compound  theory  remark  result
Si(CH3)3* dissociation into Si(CH3)2* and CH3* on Ru(0001)  harmonic transition-state theory on r2SCAN+rVV10//rev-vdW-DF2  the same calculation in rev-vdW-DF2 missed its lab check on barriers  lg(k_fwd/s⁻¹) at 200 °C 10.9; lg(k_fwd/s⁻¹) at 300 °C 11.2; lg(k_fwd/s⁻¹) at 400 °C 11.4; log₁₀(k_−1/s⁻¹), reverse step, per site with θ = 1 for each reacting adsorbate, T = 300 °C 5.7
*SiH4 + *F → *SiH3 + *HF on Mo(111)  harmonic transition-state theory on RPBE//rev-vdW-DF2  the barrier may be far too high, as the path may not begin at the reactant's lowest pose; probably too high; only an estimate, as no saddle converged  common logarithm of the rate constant of the forward reaction in s⁻¹ per site, at 200 °C and unit coverages 5.3; common logarithm of the rate constant of the forward reaction in s⁻¹ per site, at 300 °C and unit coverages 6.6; common logarithm of the rate constant of the forward reaction in s⁻¹ per site, at 400 °C and unit coverages 7.5; log₁₀(k_−1/s⁻¹), reverse step, per site with θ = 1 for each reacting adsorbate, T = 300 °C 6.5